First-principles data

the AgSn$_2$Bi (001) surface [Cmcm, orthorhombic] (4.3 Å film) was studied in DFT-LDA (remark: doubtful: it includes the strain energy of another functional's geometry), where its specific surface energy equals 0.63 J m-2.
The (100) surface of Ti5MoCu2 [I4/mmm] (11.1 Å film) was studied in PET-MAD-S 1.6 (machine-learned potential), where its specific surface energy equals 2.15 J m-2.